Computed values

formula; symmetry; case; method; remark; result
tetragonal BaTiO3; P4mm; interstitial C; r2SCAN; "the perfect host is probably unstable at 0 K; the spin is unsure; a lower state may be missing"; "number of unpaired spins in charge state +4 0.0; number of unpaired spins in charge state +2 0.0; number of unpaired spins in charge state 0 0.0; number of unpaired spins in charge state -1 1; number of unpaired spins in charge state -2 0.0; on-site magnetic moment of C in the -1 charge state, integrated over the PAW sphere 0.27 μB"
single gas-phase pair of neutral He and Bi atoms; -; lowest electronic state found, relative to the separate atoms; scalar-relativistic PBE0; "not checked against measurements; lacks spin-orbit coupling, which matters here"; "E_int at R = 2 Å 1.508 eV; E_int at R = 2.2 Å 0.855 eV; E_int at R = 2.4 Å 0.483 eV; E_int at R = 2.6 Å 0.271 eV; E_int at R = 2.8 Å 0.151 eV; E_int at R = 3 Å 0.083 eV"
vacant O site in amorphous Ga₂O₃; -; mean over 4 sites with 4 Ga around the O site; HSE06; "a learned potential made the glass; not checked against measurements"; lowest one-hop vacancy diffusion barrier, q = +2 0.40 eV
hydroxylated monoclinic HfO2(-111), with 2.3 terminal OH and 2.3 bridging OH per nm²; -; "C atom (bonded to N and 2 C; C-N 1.36 Å, C-C 1.40 to 1.41 Å) of intact adsorbed benzotriazole, coverage 0.76 per nm²"; HSE06 ΔSCF on r²SCAN+rVV10 geometries; its lab check passed, but had no case like this; C 1s XPS binding energy referred to the vacuum level of the surface before adsorption and calibrated to a single measured peak 291.05 eV
BaCu; No. 194; r2SCAN structure; HSE06 + Boltzmann transport with a constant mean free path; "the same calculation in r2SCAN missed its lab check; without dispersion, so weakly bound layers or chains may lie too far apart"; "apparent carrier conc. n_Hall at 295 K (from magnitude of avg. RH) 1.73 ×10²² cm⁻³; Hall mobility per nanometre of carrier mean free path (T = 295 K) 1.07 cm²/(V s)"
an isolated pair of neutral Ti and Hf atoms; -; lowest electronic state found, spin-unrestricted; scalar-relativistic ωB97M-V; unlike r2SCAN's; "twice the total spin projection (2S_z) at 1.3 Å 2; twice the total spin projection (2S_z) at 1.4 Å 2; twice the total spin projection (2S_z) at 1.5 Å 2; twice the total spin projection (2S_z) at 1.6 Å 2"
single N-for-O substitution in an amorphous oxide with cation composition In:Ga:Zn = 1:1:4; -; at an O site originally bonded to Zn at 1.97 Å, Zn at 1.97 Å, In at 2.08 Å, In at 2.48 Å; HSE06 (relaxed in HSE06); "a learned potential made the glass; not checked against measurements, and a related check on crystals missed; one site in one model"; "ΔE_rxn of O vacancy filling (½N₂ reference, charge 0 → -1, EF = EC, negative when favored) 1.01 eV; ΔE_rxn of O vacancy filling (½N₂ reference, charge +2 → -1, EF = EC, negative when favored) 0.64 eV"
monoclinic ZrO2; P21/c; Cl on O's site next to a vacancy of O, in its lowest form at each charge; HSE06; "its two charges lie on unlike sites or axes; not checked against measurements"; "charge-state transition level (+3/+2) referenced to the VBM 3.88 eV; pressure coefficient of ε(+3/+2) − EV -33 meV/GPa; linear pressure coefficient of E_CBM − ε(+3/+2) 29 meV/GPa"
wz-AlN with a cation-site Gd concentration of 8.33%; -; (0001) film at +2% biaxial strain, one quasi-random Al44Gd4N48 cell; r²SCAN+rVV10; -; "average volume per cation 22.46 Å^3; axial ratio c/a 1.536; average internal cell parameter u, in units of c 0.3903; σ∥ (mean in-plane stress, tensile positive) 7.7 GPa"
Rh; No. 225; close-packed B-type step (triangular microfacet) on the (111) surface, unreconstructed, one layer high, from the vicinal (553) surface with terraces 10.0 Å wide; PBEsol; -; "drop in ledge energy per repeat length on geometry optimization 91 meV; additional missing neighbours per period along the step compared with the terraces (within 3.20 Å) 2; translational period parallel to the ledge 2.67 Å; step height h 2.18 Å"
reaction Al(CH3CH(CH2)CH3)(dmap)* → Al(CH3CH(CH2)CH3)* + dmap* on Al/Ni-terminated NiAl(110); -; dmap: 1-dimethylamino-2-propoxide; rev-vdW-DF2; "this method missed its lab check; the saddle has no imaginary mode on a rigid slab; a much lower path may exist; DFT didn't follow the whole path"; intrinsic activation energy of the surface step, from the adsorbed reactant 1.36 eV
gas-phase reaction GeMe(OMe)3 → Ge(OMe)3 + Me; -; -; a collision-limit estimate on PBE0-D3(BJ); not checked against measurements; "upper-limit estimate of log10(k∞ / s⁻¹) at T = 200 °C -17.9; upper-limit estimate of log10(k∞ / s⁻¹) at T = 300 °C -11.6; upper-limit estimate of log10(k∞ / s⁻¹) at T = 400 °C -7.2"
ε-H₂Hf; No. 139; r2SCAN structure; PBEsol; -; "Sharvin conductance per unit area through the (001) plane 0.419 ×10¹⁵ S/m²; Sharvin conductance per unit area through the (100) plane 0.407 ×10¹⁵ S/m²; Sharvin conductance per unit area through the (110) plane 0.392 ×10¹⁵ S/m²; Sharvin conductance per unit area through the (101) plane 0.411 ×10¹⁵ S/m²; Sharvin conductance per unit area through the (111) plane 0.405 ×10¹⁵ S/m²"
Si₃N₄ in non-crystalline form; -; reaction Si-N + H2 → Si-H + H-N of one molecule with one Si-N bond, at one 1.79 Å bond picked for a low transition state, with the attacked Si bonded to 4 N, and the leaving N to 3 Si at angles of 108° and 123° to the bond; PBE0-D3(BJ) on r²SCAN+rVV10 geometries; "not checked against measurements; a learned potential made the glass"; energy of the pre-reaction complex relative to the gas-phase molecule and the bare glass 0.70 eV
low-density non-crystalline InGaZnO₄ (mass density 4.75 g/cm³); -; "In atom (with a share of the trapped electrons; neighbours O at 2.01, 2.19 and 2.31 Å; nearest metal In at 2.72 Å; 2.7 Å from the defect) at interstitial H (charge -1; as a hydroxyl; nearest metals Zn at 2.6 Å, Zn at 2.6 Å, In at 2.7 Å, Ga at 2.8 Å and Ga at 3.1 Å)"; LAK ΔSCF on r²SCAN geometries; "not checked against measurements; a learned potential made the glass; metals trap two of the electrons, and in HSE06 such forms are almost never as stable as charge +1; without the cell's charged background, about 0.2 eV higher per unit of positive charge"; In 3d core-level binding energy shift relative to the In average in the defect-free film 0.00 eV
amorphous In-Zn oxide (In:Zn = 2:1); -; "In atom (neighbours O at 2.12, 2.15, 2.16, 2.18 and 2.25 Å; H at 2.12 Å; nearest metal In at 3.19 Å; 2.12 Å from the defect) at interstitial H (charge 0; as H on metal; nearest metals Zn at 1.7 Å, In at 2.1 Å, Zn at 3.0 Å, Zn at 3.3 Å and In at 3.4 Å)"; LAK on r²SCAN geometries; "a learned potential made the glass; the structure isn't a minimum in HSE06; the isotropic part lacks core polarization; this form is never the stable one in HSE06"; "A_iso(¹¹⁵In) -208 MHz; smallest-magnitude principal value of the ¹¹⁵In hyperfine tensor -181 MHz; ¹¹⁵In hyperfine coupling tensor principal component (intermediate in magnitude) -218 MHz; A_max(¹¹⁵In) (hyperfine principal value of largest magnitude) -224 MHz"